Simulation summary

compound & symmetry & system & method & remark & result \\
\hline
substitutional Ir on one Al site 5.3 Å below the Al-terminated Al$_{3}$Ta(110) surface & - & - & r²SCAN+rVV10 on rescaled rev-vdW-DF2 geometries & the same calculation in rev-vdW-DF2 missed its lab check on pure metals & substitution energy E$_{sub}$ (Ir on the Al site, elemental solid reference states) -0.07 eV \\
interstitial O near the a-Al$_{2}$O$_{3}$/a-In$_{3}$GaZn$_{2}$O$_{8}$ interface & - & inside the amorphous Al$_{2}$O$_{3}$ film, 5.6 Å off interface 1, 0 state bonded to 1 aluminum and 1 oxygen, -2 state bonded to 3 aluminum & r2SCAN & one site in one model; shallow levels aren't counted; the defect moves or rebonds away from this site; its depth differs with its charge & thermodynamically stable charge state with E$_{F}$ at the valence band maximum of amorphous In$_{3}$GaZn$_{2}$O$_{8}$ 0.00 e; stable charge state with the Fermi level at the conduction band minimum of a-In$_{3}$GaZn$_{2}$O$_{8}$ -2 e \\
antipolar orthorhombic Pbca ZrO$_{2}$ with a lanthanum cation fraction of 12.5% and a compensating oxygen-vacancy concentration of 3.12% of O sites & - & lattice-matched to the polar phase's (001) plane under 0% biaxial strain, own minimum-energy orientation, cation disorder from a single Zr$_{28}$La$_{4}$O$_{62}$ SQS & r²SCAN+rVV10 & - & effective coordination number around La 7.1; mean bond length at La sites 2.428 Å; effective coordination number around Zr 6.5; mean bond length at Zr sites 2.148 Å; effective coordination number around O 3.3; mean bond length at O sites 2.163 Å \\
the gas-phase ligand exchange NbH3F2 + AlH3 → NbH4F + AlH2F & - & - & ωB97X-D3(BJ) & - & newly formed Nb–H bond distance in product 1 1.70 Å; Mayer's bond order for the new niobium-hydrogen bond in the first-listed product 0.95; q$_{Hirshfeld}$(Nb) in product 1 0.75 e; new Al–F bond length in the second product 1.66 Å; Al–F Mayer bond order in the second product (new bond) 1.08; Hirshfeld charge on Al in the second product 0.61 e \\
cubic Sc2O3 & Ia-3 & Na on Sc's site, on the 8a site with 6 O neighbours at a mean 2.12 Å & r²SCAN with HSE06 band edges + a polaron self-interaction correction & a charge may not be stable; such peaks were too low in GaN & photoluminescence peak energy for radiative recombination of a conduction-band electron with the defect in charge state -1 3.28 eV \\
hexagonal C1 W1 & #187 & zinc diffusing by the vacancy mechanism, replacing tungsten, with a tungsten-site vacancy as its partner & RPBE on r²SCAN geometries & the same calculation in r2SCAN missed its lab check & Q at fixed vacancy concentration 2.49 eV \\
Zn-doped Si$_{3}$Ge (P-4m2, 2.08% of Si sites substituted, 7.5×10²⁰ cm⁻³) & - & chemically ordered alloy, supercell of neutral dopants, mm2 dopant site with 2 Si and 2 Ge nearest neighbors, lattice constants from undoped r2SCAN, SOC not included & TASK on r²SCAN geometries & not checked against measurements; another form is close in energy, and other methods may prefer it; the Fermi level is uncertain & hole Fermi energy measured down from the top of the valence band 0.392 eV; Fermi level position below the conduction band minimum 0.977 eV \\
amorphous ternary oxide containing gallium and zinc in a mole ratio of 1 to 1 & - & Zn atom (neighbours O at 1.86, 1.90, 1.99 and 2.21 Å; nearest metal Zn at 2.68 Å; 2.4 Å from the defect) at interstitial H (charge +1; as a hydroxyl; nearest metals Zn at 2.4 Å, Zn at 2.4 Å, Zn at 2.4 Å, Zn at 2.7 Å and Ga at 2.7 Å) & r2SCAN & not checked against measurements; a learned potential made the glass; without the cell's charged background, about 0.2 eV higher per unit of positive charge; with the core hole its sign may differ & ΔE$_{B}$(Zn 1s, initial state) with respect to the pristine-film Zn average 0.26 eV; initial-state ΔBE(Zn 1s) vs. the same atom without the defect 0.58 eV \\